Formula	Symmetry	Functional	Remark	Formation energy from the elements [eV/atom]
CaAuZn	Pnma, orthorhombic	PET-OMAD-S (machine-learned potential)	-	-0.6
TiTeSe	P$\bar{3}$m1, trigonal	MACE-MPA-0 (machine-learned potential)	doubtful: it includes the strain energy of another functional's geometry	-0.9
Zr$_3$CrSe$_8$	P$\bar{3}$m1, trigonal	TM	doubtful: it includes the strain energy of another functional's geometry	-1.1
Y$_2$ReRu$_2$	Immm, orthorhombic	HSE06	-	-0.3